Computed values

r2SCAN+SOC run on Ga2InN3 (Cmc2_1) finished: Seebeck coefficient S of the undoped material at 900 K = -606 uV/K